NaInSe2 (space group I41/amd, tetragonal) by r2SCAN => electronic permittivity by r2SCAN 7.82
CaGe8 (space group P63mc, hexagonal) by r2SCAN => density 4.96 g/cm³, cohesive energy 3.84 eV/atom, states at Fermi level 0.025 per eV per atom
TiGeO4 (space group P21/c, monoclinic) by r2SCAN => volume 9.9 Å³/atom
ThNi2Ir3 (space group P6/mmm, hexagonal), compare: mixture by LDA => theoretical band gap in LDA 0.00 eV
Li2CaCrC2H2 (space group P63/mmc, hexagonal) by r2SCAN => theoretical band gap 0.00 eV
calcium metasilicate (CaSiO3) (space group C2/c, monoclinic), (110) surface by r2SCAN => surface energy 0.82 J/m2
Cu2GeSb2S6 (space group Cc, monoclinic), non-spin-polarized by optB86b-vdW => density 4.07 g/cm³
ZnScNb2N5 (space group Cm) by r2SCAN => theoretical least direct gap 0.48 eV